| Crystal | Symmetry | Theory | Magnetization M [μB per atom] |
|---|---|---|---|
| Cs2KCrF6 | Fm-3m | r2SCAN+U | 0.3 |
| Pt5NiCo4 | P4/mmm, No. 123 | r²SCAN | 1.1 |
| Ga2MnY | Cmcm, No. 63 | r²SCAN | 0.8 |
| Zn4Rh5Ni | P4/mmm, No. 123 | r²SCAN | 0.2 |